Crystal, Symmetry, Theory, Result
Li₂IrGa₆As₇, C2, r²SCAN+rVV10, density 5.82 g/cm³; energy above competing phases 197 meV/atom; cohesive energy 3.48 eV/atom; states at Fermi level 0.32 per eV per atom
Cr₂W₂O₉, R-3c, r²SCAN+U, formation energy -2.24 eV/atom